First-principles data

Compound; Space group; System; Functional; Remark; Result
wurtzite AlN; P63mc; vacancy of Al, charge -1, spin 1, about Cs symmetry, nucleus: Al with 4 N at 1.86 to 1.90 Å, 1.89 Å from the atom with the most spin; DD-PBE0 on HSE06 geometries; -; "quadrupole coupling eQVzz/h of ²⁷Al -4.63 MHz; net spin on the atom (in its Voronoi cell) 0.003 electrons"
IGZO (InGaZnO4); P2/m; Al–N defect pair (Al_Ga–N_O), Ga and Zn ordered in rows, charge +2, spin 1/2, on the O site with 2 Ga and 2 Zn at a mean 1.99 Å, about Cs symmetry, nucleus: Al with 4 O at 1.76 to 2.04 Å and 1 N at 1.85 Å, part of the defect, 1.85 Å from the atom with the most spin; r²SCAN on HSE06 geometries; the sign means little, as η is near 1; quadrupole coupling eQVzz/h of ²⁷Al 6.54 MHz
corundum (alumina); -; Zr substituting for Al (Zr_Al), charge -1, spin 1, about C3 symmetry, nucleus: Al with 6 O at 1.81 to 1.99 Å, 3.63 Å from the atom with the most spin, mean of 3 alike; hybrid DFT (HSE06); -; "quadrupole coupling eQVzz/h of ²⁷Al -4.43 MHz; field-gradient asymmetry η 0.58; net spin on the atom (in its Voronoi cell) 0.004 electrons; net s spin on the atom (in its PAW sphere) 0.002 electrons; net p spin on the atom (in its PAW sphere) 0.002 electrons; net d spin on the atom (in its PAW sphere) 0.001 electrons"
β-silicon nitride; -; Al–O defect pair (Al_Si–O_i), charge 0, spin 1/2, about C1 symmetry, nucleus: Al with 4 N at 1.80 to 1.99 Å and 1 O at 1.99 Å, part of the defect, 1.99 Å from the atom with the most spin; r²SCAN on HSE06 geometries; -; "quadrupole coupling eQVzz/h of ²⁷Al 17.0 MHz; net spin on the atom (in its Voronoi cell) -0.003 electrons"
diamond cubic Si; Fd-3m; Al on Si's site next to Zn on Si's site, charge 0, spin 1/2, about Cs symmetry, nucleus: Al with 3 Si at 2.40 to 2.41 Å and 1 Zn at 2.88 Å, part of the defect, 4.02 Å from the atom with the most spin; hybrid DFT (HSE06); the cell is far too small for this state; "quadrupole coupling eQVzz/h of ²⁷Al 28.7 MHz; field-gradient asymmetry η 0.09; net spin on the atom (in its Voronoi cell) 0.009 electrons; net s spin on the atom (in its PAW sphere) -0.001 electrons; net p spin on the atom (in its PAW sphere) 0.005 electrons; net d spin on the atom (in its PAW sphere) 0.001 electrons"